Computed values

transition-state theory on r2SCAN+rVV10 run on amorphous SiBCN with 8% H (modelled as Si28B24N54C8H10), reaction B-C + HBr → B-Br + H-C of one molecule with one B-C bond, at one 1.61 Å bond picked for a low transition state and for a low product, with the attacked B bonded to 2 N and 1 C, and the leaving C to 4 B at angles of 109°, 111° and 118° to the bond (remark: not checked against measurements; the glass is a bond-switching model; this glass's gap and easiest reactions may be those of defects; may be several orders of magnitude too high; no tunnelling or back reaction) finished: log10 of the rate constant in s⁻¹ from the pre-reaction complex at 25 °C = -22.9, log10 of the reaction rate per bond in s⁻¹ at 25 °C, in equilibrium with the gas at 1 bar = -22.9
RPBE + harmonic transition-state theory on rescaled rev-vdW-DF2 geometries and vibrations run on outward C diffusion step at the Ti5Si3(0001) surface terminated by Si and Ti, 2.1 C atoms/nm², from its most stable site 2.15 to 4.3 Å deep to that up to 2.15 Å deep (remark: not checked against measurements) finished: decadic logarithm of the 200 °C rate coefficient in s⁻¹ = -21.3, decadic logarithm of the 300 °C rate coefficient in s⁻¹ = -15.3, decadic logarithm of the 400 °C rate coefficient in s⁻¹ = -11.1
BEEF-vdW + harmonic transition-state theory on rescaled rev-vdW-DF2 geometries and vibrations run on inward diffusion of H at the TiN(100) surface, 1.4 H atoms/nm², from its most stable site up to 2.15 Å deep to that 2.15 to 4.3 Å deep, no tunneling (remark: not checked against measurements) finished: decadic logarithm of the 200 °C rate coefficient in s⁻¹ = 2.1, decadic logarithm of the 300 °C rate coefficient in s⁻¹ = 4.1, decadic logarithm of the 400 °C rate coefficient in s⁻¹ = 5.4
transition-state theory on r2SCAN+rVV10 run on a-Si:H (10% H, H12Si108 cell), reaction Si-H + HBr → Si-Br + H2 of one molecule with one Si-H bond, at one 1.5 Å bond picked for a low product, with the attacked Si bonded to 1 H and 3 Si, and the leaving H to 1 Si (remark: not checked against measurements; a learned potential made the glass; may be several orders of magnitude too high; no tunnelling or back reaction) finished: log10 of the rate constant in s⁻¹ from the pre-reaction complex at 25 °C = 2.0